DFT results

We ran HISS on trigonal ordered Ga0.5Al0.5Se0.875S0.125 (No. 156) and found that its computed min. direct gap is 2.407 eV.
We ran HSE06+D3 on triclinic niobium trisulfide (-1.6% biaxial strain in the (001) plane) and found that its computed min. direct gap is 1.529 eV, its strain energy per atom is 5.735 meV atom⁻¹ and its average in-plane stress (σ_xx + σ_yy)/2 (tensile > 0) is -3.111 GPa. Experiment gives unstrained NbS3 (type II, P21/m) a band gap of 0.38 eV (Peierls gap 2Δ of the charge-density-wave state).
When monoclinic BTO (No. 11) is calculated with B3LYP, the computed min. direct gap is 5.744 eV. Experiment gives BaTiO3 (tetragonal, P4mm) a smallest direct gap of 3.13 eV (single crystal, 298 K, from k^2 extrapolation, optical absorption edge).
When cubic ordered Ge0.5Si0.5O2 (No. 216) is calculated with GW (G₀W₀@HSE06), the computed min. direct gap is 8.550 eV.
We ran r²SCAN+D3(BJ) on C7H3F2N (P21/m) (at 6 GPa) and found that its computed min. direct gap is 3.157 eV.
We ran HSE12 on post-perovskite CaPtO3 (+0.75% shear strain between [100] and [010]) and found that its computed min. direct gap is 3.675 eV.
We ran r²SCAN on GeH2 (Pnma) (remark: doubtful: it relaxed to a cell whose proportions differ from the given one's by over 8%) and found that its computed min. direct gap is 0.673 eV.
We ran r²SCAN+D3(BJ) on triclinic C24H18N6 (No. 2) (at 1 GPa) and found that its computed min. direct gap is 0.218 eV.
When monoclinic C4H10Se (No. 4) (at 3 GPa) is calculated with HSE06+D3(BJ), the computed min. direct gap is 4.489 eV and the harmonic average of the effective mass of holes over crystal directions is 2.869 m0.
When monoclinic magnesium silver scandium selenide (MgAgScSe3) (No. 8) (on the lattice of MgAgGaSe3) is calculated with rSCAN, the computed min. direct gap is 2.060 eV.
When Ba2C3 (Pnnm) is calculated with PBEsol+D3, the computed min. direct gap is 1.287 eV.
When monoclinic sodium bismuth tin oxide (NaBiSn2O6) (No. 12) is calculated with ωB97X, the computed min. direct gap is 8.221 eV.